First-principles data

[r2SCAN+rVV10] CdCa2BaS4 (Cmcm): size of the Ca NMR quadrupolar coupling C_Q = 1.62 MHz, Ca NQR frequency ν_NQR (highest line) = 0.346 MHz, zz component of the Cd electric-field-gradient tensor in its principal axis system = 0.99 ×10²¹ V/m², η of the EFG at Cd = 0.58
[r2SCAN+rVV10] SrCa3Pd (Pmn21): size of the Pd NMR quadrupolar coupling C_Q = 34.0 MHz, Pd NQR frequency ν_NQR (highest line) = 10.2 MHz
[r²SCAN] Al3AuCa2 (P63/mmc): size of the Al NMR quadrupolar coupling C_Q = 3.03 MHz, Al NQR frequency ν_NQR (highest line) = 0.905 MHz
[r²SCAN] Co2PrAs2 (I4/mmm): size of the As NMR quadrupolar coupling C_Q = 96.9 MHz, As NQR frequency ν_NQR (highest line) = 48.5 MHz
[r²SCAN] GaAuPd2 (P4/mmm): size of the Ga NMR quadrupolar coupling C_Q = 6.68 MHz, Ga NQR frequency ν_NQR (highest line) = 3.34 MHz
[r2SCAN+rVV10] KZnSb (P-6m2): size of the Zn NMR quadrupolar coupling C_Q = 32.9 MHz, Zn NQR frequency ν_NQR (highest line) = 9.88 MHz, zz component of the Sb electric-field-gradient tensor in its principal axis system = -9.98 ×10²¹ V/m², η of the EFG at Sb = 0.00, size of the Sb NMR quadrupolar coupling C_Q = 131 MHz, Sb NQR frequency ν_NQR (highest line) = 39.3 MHz
[r2SCAN+rVV10] C12H10B2N2O2 (P21/c): size of the O NMR quadrupolar coupling C_Q = 7.91 MHz, O NQR frequency ν_NQR (highest line) = 2.37 MHz, zz component of the N electric-field-gradient tensor in its principal axis system = 4.79 ×10²¹ V/m², η of the EFG at N = 0.95, size of the N NMR quadrupolar coupling C_Q = 2.37 MHz, N NQR frequency ν_NQR (highest line) = 2.34 MHz
[r2SCAN+U] NbTaCu3O8 (P1): size of the Nb NMR quadrupolar coupling C_Q = 58.2 MHz, Nb NQR frequency ν_NQR (highest line) = 9.45 MHz
[r2SCAN+rVV10] C13H8CuF3N2Se (C2/m): size of the Cu NMR quadrupolar coupling C_Q = 15.5 MHz, Cu NQR frequency ν_NQR (highest line) = 7.80 MHz, zz component of the Se electric-field-gradient tensor in its principal axis system = 53.9 ×10²¹ V/m², η of the EFG at Se = 0.34
[r2SCAN+rVV10] Zn3AsI2Cl (Pm): size of the Cl NMR quadrupolar coupling C_Q = 21.0 MHz, Cl NQR frequency ν_NQR (highest line) = 10.5 MHz
[r²SCAN] Sr2ScHO3 (P4/nmm): size of the H NMR quadrupolar coupling C_Q = 0.010 MHz, H NQR frequency ν_NQR (highest line) = 0.008 MHz
[r²SCAN] AlGaPdRu (Pmmm): size of the Pd NMR quadrupolar coupling C_Q = 97.4 MHz, Pd NQR frequency ν_NQR (highest line) = 29.2 MHz, zz component of the Ga electric-field-gradient tensor in its principal axis system = 4.24 ×10²¹ V/m², η of the EFG at Ga = 0.89, size of the Ga NMR quadrupolar coupling C_Q = 17.5 MHz, Ga NQR frequency ν_NQR (highest line) = 9.85 MHz